[DFT-HSE06] tetragonal Ba2Ag3InAl4 (P-4m2): electronic DOS in a window of about ±0.4 eV centered on the Fermi energy = 0.473 states/eV per atom
[HSE06+D3(BJ)] orthorhombic NbW3S2Se6 (Imm2), neutral antisite Se on the S sublattice (SeS), 24-atom host supercell: electronic DOS in a window of about ±0.4 eV centered on the Fermi energy = 0.256 states/eV per atom
[DFT-PBEsol] C14 Laves phase CaCd2: electronic DOS in a window of about ±0.4 eV centered on the Fermi energy = 0.461 states/eV per atom
[DFT-HSE06] tetragonal Sc3Ru2Au (P4/mmm): electronic DOS in a window of about ±0.4 eV centered on the Fermi energy = 0.337 states/eV per atom